First-principles data

CsFeF6 (R-3m, No. 166) by PBEsol (remark: without LO-TO splitting) -> highest optical phonon frequency at Γ 667 cm^-1
LiSiNO (Pmmn, No. 59) by SCAN+rVV10 -> atomic volume 7.4 Å³ per atom
AuAgIn4 (P4/mmm, No. 123) by HSE06 (remark: without LO-TO splitting) -> highest optical phonon frequency at Γ 145 cm^-1
DyPtSi3 (I4mm, No. 107) by r2SCAN -> formation energy from the elements -0.80 eV/atom